Relaxed structures from a DFT study of interstitial Re inside the layer in free-standing monolayer 2H-MoS2

They can include metastable forms and reference structures, such as a clean host or a free molecule. Learned potentials proposed many of the starting structures, and made any amorphous part.

A slab (Mo36ReS72, charge -2, net moment 1 μB), relaxed in HSE06:
109
Lattice="18.902 0 0 -9.451 16.3696 0 0 0 19" pbc="T T F"
S 0 2.197 7.758
S -7.547 15.27 7.758
S 7.548 15.271 7.759
S 3.162 1.825 8
S 6.313 1.82 7.996
S 9.452 1.818 8.002
S 12.591 1.82 7.996
S 15.741 1.825 8
S 7.88 4.549 8
S 11.023 4.549 8
S -1.6 4.622 7.992
S 1.601 4.622 7.992
S 4.733 4.556 7.996
S 14.17 4.556 7.996
S -3.153 7.297 8
S 0.001 7.304 7.998
S 3.155 7.297 8
S 6.301 7.275 8.003
S 9.452 7.271 8
S 12.603 7.275 8.002
S -4.707 9.989 8
S -1.567 10.007 8.005
S 1.569 10.007 8.005
S 4.709 9.989 8
S 7.873 9.993 7.996
S 11.031 9.993 7.996
S -6.247 12.672 7.992
S -3.124 12.717 7.998
S 0.001 12.724 8.005
S 3.126 12.717 7.999
S 6.249 12.672 7.993
S 9.452 12.719 8
S -4.646 15.444 7.992
S 4.648 15.444 7.993
S -1.553 15.452 8
S 1.555 15.452 8
Mo 0.001 -0.001 8.32
Mo 4.733 2.732 9.534
Mo 7.88 2.731 9.545
Mo 11.023 2.732 9.545
Mo 14.17 2.732 9.534
Mo -1.592 2.806 9.519
Mo 1.593 2.806 9.519
Mo -3.162 5.488 9.544
Mo 0.001 5.499 9.541
Mo 3.163 5.488 9.544
Mo 6.306 5.458 9.545
Mo 9.452 5.456 9.546
Mo 12.597 5.458 9.545
Mo 7.878 8.18 9.545
Mo 11.026 8.18 9.545
Mo -6.278 10.886 9.544
Mo 6.28 10.887 9.545
Mo 9.452 10.905 9.535
Mo -7.816 13.587 9.519
Mo -4.687 13.619 9.541
Mo 4.689 13.619 9.541
Mo 7.818 13.588 9.519
Mo -6.224 16.345 9.518
Mo 6.225 16.345 9.519
Mo -3.116 16.364 9.544
Mo 3.118 16.364 9.545
Mo 9.452 -0.001 9.55
Mo -4.724 8.185 9.55
Mo -1.574 8.196 9.552
Mo 1.576 8.196 9.552
Mo 4.725 8.185 9.55
Mo -3.139 10.907 9.552
Mo 0.001 10.913 9.555
Mo 3.141 10.907 9.552
Mo -1.564 13.635 9.552
Mo 1.566 13.635 9.552
Re 0.001 0 10.599
S 3.153 1.819 11.048
S 15.75 1.82 11.048
S 9.452 12.73 11.048
S 6.303 1.823 11.086
S 9.452 1.822 11.092
S 12.6 1.823 11.086
S 4.731 4.546 11.086
S 7.879 4.548 11.091
S 11.024 4.548 11.091
S 14.172 4.546 11.086
S -1.594 4.597 11.081
S 1.595 4.596 11.081
S -3.154 7.289 11.099
S 0.001 7.293 11.1
S 3.156 7.289 11.099
S 6.304 7.273 11.092
S 9.452 7.272 11.091
S 12.599 7.274 11.092
S -4.714 9.992 11.099
S -1.57 10.006 11.102
S 1.572 10.006 11.102
S 4.716 9.992 11.099
S 7.88 9.999 11.087
S 11.024 9.999 11.086
S -6.266 12.69 11.081
S -3.134 12.723 11.1
S 0.001 12.727 11.102
S 3.136 12.723 11.1
S 6.268 12.69 11.081
S -4.672 15.452 11.081
S -1.56 15.457 11.099
S 1.561 15.457 11.099
S 4.673 15.452 11.081
S 0.001 2.129 11.242
S -7.606 15.304 11.242
S 7.608 15.305 11.242

A slab (Mo36ReS72, net moment 1 μB), relaxed in r2SCAN+rVV10:
109
Lattice="19.0338 0 0 -9.5169 16.4837 0 0 0 19" pbc="T T F"
S 7.935 15.283 6.883
Re 7.927 16.373 8.685
S -0.033 1.733 8.84
S 15.896 1.738 8.837
S 7.931 10.115 8.843
S 3.195 1.807 8.928
S 6.351 1.823 8.917
S 9.511 1.823 8.917
S 12.666 1.806 8.927
S -1.585 4.54 8.867
S 1.599 4.549 8.87
S 14.264 4.549 8.87
S 4.77 4.568 8.88
S 7.931 4.575 8.882
S 11.093 4.568 8.879
S -3.173 7.309 8.857
S 0.002 7.309 8.857
S 3.18 7.33 8.857
S 6.348 7.338 8.854
S 9.515 7.338 8.853
S 12.683 7.33 8.856
S -4.753 10.076 8.87
S -1.586 10.069 8.876
S 1.582 10.076 8.871
S 4.762 10.107 8.858
S 11.1 10.107 8.857
S -6.331 12.833 8.903
S -3.167 12.824 8.906
S -0.004 12.824 8.907
S 3.159 12.833 8.903
S 6.352 12.916 8.875
S 9.51 12.916 8.875
S -4.745 15.569 8.936
S -1.586 15.566 8.926
S 1.573 15.569 8.936
S -7.876 15.568 8.959
S 4.704 15.568 8.96
Mo 17.448 2.706 10.432
Mo 0.006 5.474 10.411
Mo 3.181 5.499 10.419
Mo 6.349 5.512 10.425
Mo 9.514 5.512 10.425
Mo 12.682 5.499 10.418
Mo 15.857 5.473 10.411
Mo -1.586 8.223 10.415
Mo 1.588 8.234 10.413
Mo 14.274 8.233 10.413
Mo 4.767 8.262 10.407
Mo 7.931 8.271 10.401
Mo 11.096 8.262 10.406
Mo -6.341 10.987 10.429
Mo -3.17 10.975 10.44
Mo -0.002 10.975 10.44
Mo 3.169 10.987 10.43
Mo 6.357 11.034 10.405
Mo 9.505 11.034 10.405
Mo 7.931 13.877 10.407
Mo 6.356 -0.002 10.487
Mo 1.6 2.742 10.459
Mo 14.262 2.74 10.457
Mo 4.769 2.755 10.465
Mo 7.931 2.758 10.463
Mo 11.093 2.755 10.464
Mo -7.916 13.737 10.471
Mo -4.745 13.727 10.476
Mo -1.586 13.726 10.473
Mo 1.573 13.727 10.476
Mo 4.744 13.737 10.471
Mo -6.309 16.473 10.517
Mo -0.011 16.482 10.486
Mo 3.137 16.474 10.517
Mo 0.137 0.023 10.574
Mo 15.726 0.024 10.574
S 6.352 1.849 12.028
S 9.511 1.849 12.028
S 0.023 1.88 12.047
S 3.186 1.855 12.036
S 12.677 1.855 12.035
S 15.84 1.881 12.047
S -1.585 4.563 11.962
S 1.601 4.591 11.981
S 4.765 4.61 11.991
S 7.931 4.612 11.993
S 11.098 4.61 11.99
S 14.261 4.589 11.979
S -3.175 7.306 11.965
S 0.003 7.307 11.966
S 3.185 7.338 11.966
S 12.678 7.337 11.965
S 6.352 7.358 11.965
S 9.511 7.357 11.964
S -1.586 10.042 11.986
S -4.761 10.051 11.982
S 1.59 10.051 11.983
S 4.782 10.093 11.965
S 7.931 10.106 11.955
S 11.081 10.093 11.965
S -6.337 12.788 12.014
S -3.166 12.789 12.021
S -0.006 12.789 12.021
S 3.166 12.788 12.014
S 6.394 12.864 11.967
S 9.468 12.864 11.967
S -1.586 15.555 12.041
S 7.931 15.622 12.025
S -7.854 15.499 12.117
S -4.722 15.549 12.053
S 1.55 15.549 12.053
S 4.682 15.499 12.117

A slab (Mo36ReS72, net moment 1 μB), relaxed in HSE06:
109
Lattice="18.902 0 0 -9.451 16.3696 0 0 0 19" pbc="T T F"
S 7.882 15.199 6.875
Re 7.868 16.243 8.693
S -0.022 1.723 8.874
S 15.78 1.732 8.865
S 6.308 1.81 8.949
S 9.444 1.81 8.948
S -1.572 4.507 8.895
S 1.59 4.521 8.9
S 4.738 4.537 8.912
S 7.876 4.543 8.914
S 11.014 4.537 8.91
S 14.164 4.52 8.898
S -3.151 7.258 8.888
S 0.002 7.259 8.889
S 3.158 7.279 8.89
S 6.303 7.286 8.887
S 9.449 7.286 8.886
S 12.595 7.279 8.887
S -4.719 10.005 8.902
S -1.574 9.999 8.908
S 1.57 10.005 8.903
S 4.728 10.036 8.89
S 7.876 10.042 8.873
S 11.024 10.036 8.889
S -6.285 12.744 8.933
S -3.145 12.734 8.938
S -0.005 12.734 8.938
S 3.135 12.743 8.934
S 6.303 12.825 8.901
S 9.448 12.825 8.901
S 3.177 1.795 8.958
S 12.573 1.792 8.954
S -7.815 15.459 8.984
S -4.709 15.46 8.966
S -1.575 15.457 8.957
S 1.559 15.46 8.966
S 4.665 15.459 8.986
Mo 17.328 2.682 10.448
Mo 0.006 5.435 10.433
Mo 15.748 5.433 10.431
Mo 3.159 5.461 10.443
Mo 9.448 5.473 10.449
Mo 12.594 5.461 10.44
Mo -1.575 8.165 10.439
Mo 1.577 8.176 10.438
Mo 4.734 8.205 10.432
Mo 7.876 8.213 10.425
Mo 11.019 8.204 10.43
Mo 14.176 8.175 10.436
Mo 6.314 10.958 10.426
Mo 9.438 10.957 10.426
Mo 7.875 13.778 10.421
Mo 1.591 2.725 10.478
Mo 4.738 2.736 10.488
Mo 7.876 2.738 10.486
Mo 11.016 2.736 10.485
Mo 14.163 2.719 10.472
Mo 6.305 5.473 10.45
Mo -6.297 10.911 10.452
Mo -3.147 10.899 10.464
Mo -0.002 10.899 10.464
Mo 3.147 10.911 10.453
Mo -7.86 13.642 10.49
Mo -4.711 13.632 10.498
Mo -1.575 13.63 10.496
Mo 1.562 13.632 10.499
Mo 4.71 13.641 10.491
Mo -6.262 16.359 10.537
Mo -3.138 16.367 10.51
Mo -0.011 16.367 10.509
Mo 3.112 16.36 10.536
Mo 0.137 0.022 10.586
Mo 15.617 0.023 10.585
S 3.164 1.842 12.047
S 6.309 1.836 12.044
S 9.445 1.836 12.042
S 12.59 1.843 12.044
S -1.574 4.525 11.973
S 1.589 4.559 11.995
S 4.733 4.578 12.007
S 7.877 4.58 12.009
S 11.021 4.577 12.005
S 14.163 4.554 11.99
S -3.153 7.252 11.98
S 0.003 7.254 11.981
S 3.163 7.287 11.982
S 6.308 7.307 11.981
S 9.445 7.306 11.98
S 12.59 7.286 11.98
S -4.729 9.98 11.997
S -1.575 9.971 12.002
S 1.579 9.981 11.999
S 4.75 10.025 11.98
S 7.876 10.037 11.969
S 11.003 10.024 11.979
S -6.294 12.699 12.027
S -3.144 12.7 12.036
S -0.006 12.7 12.036
S 3.145 12.7 12.029
S 6.353 12.778 11.977
S 9.399 12.778 11.976
S 7.876 15.513 12.028
S 0.025 1.864 12.057
S 15.729 1.864 12.055
S -7.799 15.393 12.125
S -4.689 15.44 12.067
S -1.575 15.447 12.056
S 1.539 15.441 12.067
S 4.651 15.393 12.125

A slab (Mo36ReS72, charge +2, net moment 1 μB), relaxed in rev-vdW-DF2:
109
Lattice="19.0201 0 0 -9.5101 16.4719 0 0 0 19" pbc="T T F"
S 0 2.206 7.759
S -7.598 15.366 7.761
S 7.602 15.368 7.762
S 3.202 1.847 7.978
S 6.364 1.839 7.967
S 9.51 1.835 7.972
S 12.657 1.84 7.967
S 15.818 1.848 7.977
S 4.777 4.59 7.966
S 7.933 4.579 7.971
S 11.088 4.58 7.971
S 14.245 4.59 7.966
S -1.62 4.655 7.968
S 1.622 4.654 7.969
S -3.178 7.342 7.97
S 0.001 7.349 7.968
S 3.18 7.342 7.97
S 6.346 7.318 7.972
S 9.511 7.312 7.972
S 12.675 7.318 7.972
S -4.741 10.048 7.972
S 4.743 10.049 7.971
S 7.924 10.041 7.969
S 11.098 10.041 7.969
S -1.58 10.069 7.975
S 1.582 10.069 7.975
S -6.288 12.74 7.973
S 6.291 12.741 7.972
S -3.145 12.797 7.971
S 0.001 12.807 7.976
S 3.147 12.797 7.97
S 9.511 12.774 7.981
S -4.668 15.547 7.972
S 4.67 15.548 7.971
S -1.562 15.553 7.972
S 1.564 15.553 7.971
Mo 0.003 0 8.335
Mo 6.381 0.007 9.542
Mo 9.511 0.006 9.546
Mo 12.641 0.008 9.542
Mo -1.603 2.815 9.518
Mo 1.602 2.814 9.518
Mo 4.779 2.758 9.535
Mo 7.934 2.753 9.543
Mo 11.087 2.753 9.543
Mo 14.242 2.759 9.534
Mo 0.001 5.53 9.536
Mo 3.197 5.521 9.54
Mo 6.352 5.494 9.543
Mo 9.511 5.49 9.544
Mo 12.669 5.494 9.543
Mo 15.824 5.521 9.54
Mo -1.587 8.245 9.546
Mo 1.588 8.245 9.546
Mo 4.761 8.232 9.546
Mo 7.928 8.224 9.544
Mo 11.093 8.224 9.544
Mo 14.26 8.232 9.546
Mo 6.328 10.942 9.543
Mo 12.694 10.942 9.544
Mo -3.162 10.974 9.548
Mo 0.001 10.981 9.549
Mo 3.164 10.974 9.547
Mo 9.511 10.953 9.537
Mo -7.872 13.676 9.522
Mo -4.719 13.706 9.54
Mo -1.575 13.724 9.548
Mo 1.577 13.724 9.548
Mo 4.721 13.706 9.539
Mo 7.875 13.677 9.522
Mo -6.271 16.451 9.521
Mo 6.273 16.453 9.52
Re 0.004 -0.001 10.558
S 3.191 1.842 11.072
S 6.356 1.841 11.113
S 9.511 1.838 11.117
S 12.665 1.841 11.112
S 15.829 1.843 11.072
S -1.615 4.633 11.097
S 1.616 4.633 11.097
S 4.773 4.583 11.112
S 7.932 4.579 11.116
S 11.09 4.579 11.116
S 14.249 4.583 11.112
S -3.177 7.335 11.119
S 0.001 7.339 11.118
S 3.179 7.335 11.119
S 6.347 7.316 11.117
S 9.511 7.313 11.117
S 12.674 7.316 11.117
S 7.927 10.046 11.115
S 11.094 10.046 11.115
S -4.745 10.05 11.121
S -1.581 10.066 11.121
S 1.584 10.066 11.12
S 4.747 10.05 11.12
S -6.304 12.755 11.101
S -3.152 12.801 11.121
S 0.001 12.808 11.121
S 3.154 12.801 11.12
S 6.306 12.756 11.101
S 9.511 12.786 11.075
S -4.688 15.554 11.1
S -1.566 15.556 11.121
S 1.569 15.556 11.12
S 4.691 15.555 11.099
S -0.001 2.144 11.236
S -7.651 15.398 11.241
S 7.655 15.402 11.24

A slab (Mo36ReS72, charge +1), relaxed in rev-vdW-DF2:
109
Lattice="19.0201 0 0 -9.5101 16.4719 0 0 0 19" pbc="T T F"
S 0 2.204 7.726
S -7.6 15.368 7.726
S 7.604 15.37 7.726
S 3.195 1.843 7.988
S 6.359 1.836 7.978
S 9.511 1.833 7.985
S 12.661 1.837 7.978
S 15.826 1.845 7.987
S -1.614 4.644 7.979
S 1.615 4.643 7.978
S 4.771 4.588 7.977
S 7.932 4.578 7.983
S 11.09 4.579 7.984
S 14.25 4.589 7.979
S -3.175 7.34 7.984
S 0 7.347 7.98
S 3.176 7.339 7.981
S 6.344 7.319 7.984
S 9.511 7.314 7.984
S 12.678 7.319 7.987
S 7.923 10.046 7.978
S 11.1 10.046 7.98
S -4.741 10.051 7.985
S -1.581 10.068 7.988
S 1.581 10.068 7.986
S 4.742 10.051 7.981
S -6.294 12.751 7.981
S -3.147 12.797 7.982
S 0 12.806 7.987
S 3.148 12.798 7.979
S 6.297 12.752 7.977
S 9.511 12.782 7.988
S -4.68 15.546 7.98
S 4.682 15.548 7.977
S -1.565 15.551 7.984
S 1.566 15.552 7.982
Mo 0.003 0 8.307
Mo 12.648 0.003 9.55
Mo -1.596 2.801 9.523
Mo 1.596 2.8 9.523
Mo 4.774 2.755 9.543
Mo 14.247 2.756 9.543
Mo 0.001 5.526 9.546
Mo 3.19 5.517 9.55
Mo 6.327 10.951 9.549
Mo 9.511 10.96 9.544
Mo -7.882 13.688 9.525
Mo -4.723 13.708 9.549
Mo 4.725 13.708 9.545
Mo 7.883 13.689 9.523
Mo -6.285 16.452 9.524
Mo 6.287 16.454 9.522
Mo 6.374 0.003 9.552
Mo 9.511 0.002 9.557
Mo 7.932 2.751 9.553
Mo 11.089 2.751 9.553
Mo 6.349 5.493 9.552
Mo 9.511 5.49 9.555
Mo 12.672 5.493 9.554
Mo 15.831 5.517 9.552
Mo -1.585 8.244 9.558
Mo 1.587 8.244 9.556
Mo 4.758 8.234 9.555
Mo 7.927 8.227 9.553
Mo 11.094 8.227 9.555
Mo 14.264 8.234 9.559
Mo -3.162 10.975 9.56
Mo 0.001 10.981 9.56
Mo 3.164 10.976 9.556
Mo 12.694 10.951 9.553
Mo -1.576 13.723 9.559
Mo 1.578 13.723 9.557
Re 0.003 0 10.535
S 3.182 1.837 11.076
S 6.35 1.837 11.12
S 9.511 1.835 11.125
S 12.671 1.836 11.119
S 15.839 1.836 11.075
S -1.606 4.617 11.106
S 1.608 4.617 11.105
S 4.766 4.58 11.119
S 7.929 4.577 11.124
S 11.091 4.577 11.125
S 14.255 4.579 11.121
S -3.174 7.332 11.13
S 0.001 7.335 11.128
S 3.176 7.332 11.127
S 6.345 7.318 11.124
S 9.51 7.316 11.125
S 12.676 7.317 11.127
S -4.747 10.055 11.131
S -1.581 10.067 11.132
S 1.585 10.067 11.129
S 4.748 10.055 11.127
S 7.926 10.054 11.12
S 11.094 10.054 11.122
S -6.314 12.771 11.107
S -3.156 12.804 11.13
S 0.002 12.809 11.13
S 3.158 12.804 11.127
S 6.315 12.771 11.104
S 9.51 12.798 11.076
S -4.706 15.555 11.107
S -1.571 15.555 11.129
S 1.574 15.555 11.128
S 4.709 15.555 11.104
S 0 2.126 11.273
S -7.667 15.407 11.274
S 7.67 15.41 11.272

A slab (Mo36ReS72, net moment 1 μB), relaxed in rev-vdW-DF2:
109
Lattice="19.0201 0 0 -9.5101 16.4719 0 0 0 19" pbc="T T F"
S 7.556 15.347 7.693
S -7.611 15.39 7.749
S 0.01 2.165 7.764
S 3.202 1.848 7.968
S 6.363 1.836 7.966
S 9.513 1.832 7.974
S 12.665 1.834 7.968
S 15.837 1.835 7.981
S -1.608 4.639 7.965
S 1.615 4.642 7.965
S 4.771 4.592 7.967
S 7.933 4.582 7.972
S 11.094 4.58 7.974
S 14.257 4.584 7.972
S -3.173 7.338 7.974
S -0.001 7.343 7.971
S 3.173 7.34 7.971
S 6.343 7.324 7.974
S 9.513 7.321 7.974
S 12.68 7.322 7.976
S -4.741 10.054 7.974
S -1.582 10.067 7.976
S 1.576 10.066 7.976
S 4.736 10.051 7.973
S 7.921 10.055 7.971
S 11.097 10.058 7.973
S 6.284 12.746 7.972
S -6.293 12.759 7.967
S -3.148 12.798 7.97
S -0.004 12.803 7.975
S 3.139 12.793 7.968
S 9.508 12.805 7.985
S -4.678 15.549 7.966
S -1.565 15.549 7.97
S 1.561 15.548 7.971
S 4.669 15.543 7.972
Mo 9.463 16.429 8.317
Mo 6.378 0.002 9.538
Mo 9.508 0 9.544
Mo 12.638 0 9.541
Mo 14.251 2.748 9.534
Mo -1.598 2.813 9.52
Mo 1.618 2.807 9.512
Mo 4.778 2.757 9.528
Mo 7.935 2.752 9.54
Mo 11.092 2.751 9.542
Mo -3.181 5.516 9.542
Mo 0.001 5.522 9.536
Mo 3.188 5.52 9.538
Mo 6.35 5.496 9.54
Mo 9.513 5.494 9.542
Mo 12.677 5.494 9.543
Mo -4.754 8.236 9.546
Mo -1.585 8.244 9.547
Mo 1.584 8.244 9.546
Mo 4.753 8.234 9.545
Mo 7.927 8.233 9.543
Mo 11.096 8.233 9.543
Mo 6.318 10.948 9.542
Mo -6.322 10.959 9.543
Mo -3.161 10.976 9.547
Mo -0.003 10.979 9.549
Mo 3.155 10.973 9.547
Mo 9.506 10.972 9.536
Mo -7.865 13.687 9.523
Mo -4.723 13.71 9.537
Mo -1.577 13.721 9.546
Mo 1.571 13.718 9.546
Mo 4.71 13.701 9.538
Mo 7.859 13.693 9.522
Mo 6.278 16.438 9.518
Mo -6.27 16.467 9.511
Re 9.452 16.418 10.573
S 3.19 1.84 11.067
S 6.353 1.838 11.105
S 9.512 1.835 11.111
S 12.671 1.835 11.109
S 15.844 1.828 11.069
S -1.601 4.618 11.103
S 1.61 4.615 11.097
S 4.767 4.582 11.105
S 7.931 4.58 11.11
S 11.094 4.579 11.111
S 14.26 4.576 11.107
S -3.173 7.332 11.118
S 0 7.333 11.116
S 3.173 7.331 11.117
S 6.344 7.321 11.112
S 9.512 7.321 11.112
S 12.678 7.32 11.113
S -4.745 10.057 11.118
S -1.583 10.066 11.12
S 1.578 10.064 11.119
S 4.74 10.052 11.118
S 7.925 10.059 11.11
S 11.093 10.063 11.108
S -6.306 12.775 11.104
S -3.156 12.804 11.117
S -0.004 12.806 11.119
S 3.146 12.798 11.119
S 6.298 12.762 11.099
S 9.506 12.813 11.07
S 4.69 15.549 11.096
S -4.704 15.559 11.094
S -1.572 15.554 11.116
S 1.566 15.551 11.117
S 0.013 2.094 11.232
S -7.666 15.429 11.247
S 7.605 15.378 11.307

A slab (Mo36ReS72, charge -1, net moment 2 μB), relaxed in rev-vdW-DF2:
109
Lattice="19.0201 0 0 -9.5101 16.4719 0 0 0 19" pbc="T T F"
S 0 2.197 7.741
S -7.607 15.373 7.741
S 7.607 15.373 7.741
S 3.18 1.836 7.973
S 6.352 1.832 7.963
S 9.51 1.83 7.967
S 12.668 1.832 7.963
S 15.84 1.836 7.973
S -1.61 4.65 7.958
S 1.61 4.65 7.958
S 4.762 4.585 7.963
S 7.928 4.577 7.966
S 11.093 4.577 7.966
S 14.258 4.585 7.963
S -3.172 7.343 7.963
S 3.172 7.343 7.963
S 6.34 7.321 7.967
S 9.51 7.318 7.966
S 12.681 7.321 7.967
S 0 7.35 7.961
S -4.737 10.054 7.963
S -1.579 10.07 7.966
S 1.579 10.07 7.966
S 4.737 10.054 7.963
S 7.92 10.055 7.963
S 11.1 10.055 7.963
S -6.288 12.752 7.958
S -3.145 12.797 7.961
S 0 12.804 7.966
S 3.145 12.797 7.962
S 6.288 12.752 7.958
S 9.51 12.8 7.973
S -4.678 15.542 7.958
S -1.565 15.547 7.963
S 1.565 15.547 7.963
S 4.678 15.542 7.958
Mo 0 0 8.332
Mo 7.93 2.747 9.533
Mo 11.091 2.747 9.533
Mo -1.601 2.827 9.513
Mo 1.6 2.827 9.513
Mo 4.766 2.751 9.526
Mo 14.254 2.751 9.526
Mo -3.183 5.526 9.532
Mo 0 5.534 9.529
Mo 3.183 5.526 9.532
Mo 6.344 5.494 9.533
Mo 9.51 5.491 9.534
Mo 12.676 5.494 9.533
Mo -4.752 8.238 9.536
Mo 4.752 8.238 9.536
Mo 7.925 8.231 9.533
Mo 11.096 8.231 9.533
Mo -1.584 8.25 9.537
Mo 1.584 8.25 9.537
Mo -6.316 10.952 9.532
Mo -3.157 10.975 9.537
Mo 0 10.981 9.539
Mo 3.157 10.975 9.537
Mo 6.316 10.952 9.532
Mo 9.51 10.969 9.526
Mo -7.862 13.672 9.513
Mo -4.717 13.705 9.529
Mo -1.573 13.719 9.537
Mo 1.573 13.719 9.537
Mo 4.717 13.705 9.53
Mo 7.862 13.672 9.513
Mo -6.262 16.444 9.513
Mo 6.262 16.444 9.514
Mo -3.133 16.466 9.532
Mo 0 16.469 9.536
Mo 3.133 16.466 9.532
Re 0 0 10.624
S 3.173 1.832 11.064
S 6.345 1.833 11.098
S 9.51 1.832 11.102
S 12.675 1.833 11.098
S 15.847 1.832 11.064
S -1.606 4.631 11.095
S 1.606 4.631 11.095
S 4.76 4.579 11.098
S 7.927 4.576 11.101
S 11.093 4.576 11.101
S 14.26 4.579 11.098
S -3.172 7.338 11.108
S 0 7.342 11.109
S 3.172 7.338 11.108
S 6.341 7.32 11.102
S 9.51 7.319 11.101
S 12.679 7.32 11.102
S -4.741 10.056 11.108
S -1.58 10.069 11.111
S 1.58 10.069 11.111
S 4.741 10.056 11.109
S 7.925 10.06 11.098
S 11.095 10.06 11.098
S -6.302 12.766 11.095
S -3.151 12.801 11.109
S 0 12.806 11.111
S 3.151 12.801 11.109
S 6.302 12.766 11.095
S 9.51 12.808 11.064
S -4.697 15.547 11.095
S -1.569 15.55 11.108
S 1.569 15.55 11.109
S 4.697 15.547 11.095
S 0 2.146 11.259
S -7.652 15.399 11.259
S 7.652 15.399 11.259
